DFT results

Formula, Symmetry, Functional, Theoretical E_gap [eV]
monoclinic CdH₆O₁₂Pb₃Zn₂, No. 14, r2SCAN+rVV10, 0.7
rhombohedral SrTiF₆ (strontium fluorotitanate), No. 166, HSE06 hybrid DFT, 6.6